formula; space group; case; method; DOS within ~0.4 eV of EF [states/eV per atom]
Sr2AuZn4Al3; P-4m2; neutral Al vacancy (4-fold site), 40-atom cell; sX-LDA; 0.419
HfZrTi2Si8; #25; substitutional lutetium on the zirconium site, 1 in 4; r²SCAN; 0.233
TiNbGaC; P-6m2; neutral Ti-on-Nb antisite, 32-atom cell; r²SCAN; 0.313
RhNi2Si3; P4/mmm; -; r²SCAN; 0.444
Ta3WSe8; -; neutral missing tantalum atom (site 1 of 3) in a sheet, 36-atom cell; PBEsol; 0.495
Ca2Zn2Bi3; P-1; In substituting for Bi (next to 1 Bi, 6 Ca and 1 Zn), 1 in 12; N12; 0.224
HfZr6N7; #139; substitutional oxygen on the nitrogen site (site 2 of 4), 14.3% O; optB86b-vdW; 0.352
rock-salt TaC; -; substitutional platinum on the tantalum site, 1 in 16; r²SCAN; 0.336